Simulation summary

compound & space group & system & theory & result \\
\hline
Cd3S2Se & C2 & on the lattice of Hg3S2Se & PBE+D3(BJ) & mean nearest-neighbour distance 2.617 Å; mean distance between the cadmium site and the 2 closest atoms 2.618 Å \\
B2TaNbO8 & I-4m2 & +2% uniaxial strain along [110], other dimensions held & DFT-LDA & mean nearest-neighbour distance 1.565 Å; min. O–1NN distance 1.468 Å; d$_{max}$ from O to its first coordination shell 1.469 Å \\
InGa$_{2}$AlO$_{6}$ & Cm & +2.25% shear strain between [001] and [010] & GGA-PBE & mean nearest-neighbour distance 1.874 Å; min. Ga–1NN distance 1.830 Å; d$_{max}$ from Ga to its first coordination shell 2.232 Å \\
Hg$_{3}$SeTe$_{2}$ & P3m1 & on the lattice of Cd3SeTe2 & GGA-PBEsol & mean nearest-neighbour distance 2.737 Å; mean distance between the mercury site and the 4 closest atoms 2.756 Å \\